Simulation summary

We ran r2SCAN+rVV10 on the reaction Ru(acac)2(CO)2 → C12H13O6Ru* + H* (by C-H scission, with the H going to the surface's N; Ru(acac)2(CO)2 = bis(acetylacetonato)dicarbonylruthenium) at a full inhibitor layer of bis(dimethylamino)dimethylsilane (bound by SiMe2(NMe2)2 → SiC4H12N* + C2H6N*; 1.1 per nm²), less one molecule per cell, on bare TiN(100) (1.78 nm² cell) and found that its d(H–N) of the reacting pair at the TS is 1.26 angstrom, its d(C–H) of the reacting pair at the TS is 1.51 angstrom and its d(C–Ti) of the reacting pair at the TS is 3.82 angstrom.
We ran transition-state theory on r2SCAN+rVV10 on the reaction C8H17S* + H* → OctSH at a full inhibitor layer of 1-octanethiol (bound by OctSH + OH* → C8H17S* + H2O; 4.2 per nm²) on non-crystalline HfO2 with 6.7 surface OH groups per square nanometer (1.19 nm² supercell) (remark: this method missed its lab check on layers' densities and losses; one patch of a glass that a learned potential made) and found that its lg(k_des/s⁻¹) for gaseous product desorption, T = 250 °C is 6.7.
We ran rev-vdW-DF2//r2SCAN+rVV10 on the reaction [C8H18O3P]H* + Ru(EtCp)2 → [C8H18O3P]Ru(EtCp)* + EtCpH (Ru(EtCp)2 = bis(ethylcyclopentadienyl)ruthenium) at a full inhibitor layer of octylphosphonic acid (bound by OctPO3H2 → PC8H18O3* + ½ H2; 5.7 per nm²) on Ru (0001), bare (1.57 nm² supercell) (remark: not checked against measurements; a lower path may exist; an inhibitor lifts off the surface, over an unknown barrier; from a constrained structure, not a true saddle) and found that its transition-state energy relative to the separated reactants is 11.82 eV and its ETS − EIS, with the adsorbed state as initial state (IS) is 12.27 eV.
When bis(cyclopentadienyl)dimethylhafnium adsorbed on a full inhibitor layer of butanethiol (bound by BuSH → C4H9S* + ½ H2; 6.1 per nm²) on bare W(110) (1.48 nm² cell, gas at 10 Pa) is calculated with transition-state theory on r2SCAN+rVV10 (remark: not checked against measurements; with estimated vibrations), the log10 of the equilibrium fractional coverage of the molecular (non-dissociated) precursor state at 250 °C, ignoring its reactions is -10.6.
When the reaction C-H* + RuO4 → C-(RuO4·H)* on α-cristobalite SiO2(101) with a surface OCH3 density of 4.9 nm⁻² (1.63 nm² supercell) is calculated with HSE06-D3(BJ)//r2SCAN+rVV10 (remark: not checked against measurements), the energy change from isolated reactants to adsorbed products, surface annealed is -2.45 eV.
We ran rev-vdW-DF2//r2SCAN+rVV10 on the reaction O-H* + Zr(NMe2)4 → O-Zr(NMe2)3* + HNMe2 (Zr(NMe2)4 = tetrakis(dimethylamido)zirconium) on disordered RuO2 layer on Ru(0001), with 3.8 OH per nm² (a model of ruthenium's native oxide) (1.57 nm² supercell) (remark: not checked against measurements; its electronic state is in doubt; one patch of a glass that a learned potential made) and found that its ΔE, separated reactants → adsorbed products is -3.35 eV, its reaction energy to the fully separated products, referenced to the separated reactants is -2.11 eV, its reaction energy between isolated reactants and isolated products, surface annealed is -2.18 eV and its desorption energy of the gaseous by-product is 1.24 eV.
When the reaction [C2H5O]* + Ru(EtCp)2 → EtCp* + [C2H5O]Ru(EtCp) (Ru(EtCp)2 = bis(ethylcyclopentadienyl)ruthenium) at a full inhibitor layer of ethanol (bound by EtOH + OH* → C2H5O* + H2O; 3.4 per nm²), less one molecule per cell, on a-MoO3 with 4.1 OH/nm² (Mo native oxide model) (1.46 nm² supercell) is calculated with optB88-vdW//r2SCAN+rVV10 (remark: not checked against measurements; one patch of a glass that a learned potential made), the reaction energy to the fully separated products, referenced to the separated reactants is 2.06 eV.
We ran r2SCAN+rVV10 on the reaction [C4H9S]* + HfCp(OMe)3 → OMe* + [C4H9S]Hf(C5H5)(OMe)2 (HfCp(OMe)3 = (cyclopentadienyl)trimethoxohafnium) at a full inhibitor layer of butanethiol (bound by BuSH → C4H9S* + ½ H2; 6.1 per nm²), less one molecule per cell, on Cu (111), bare (1.48 nm² supercell) (remark: not checked against measurements; from a constrained structure, not a true saddle) and found that its transition-state energy relative to the separated reactants is 2.25 eV and its ETS − EIS, with the adsorbed state as initial state (IS) is 3.08 eV.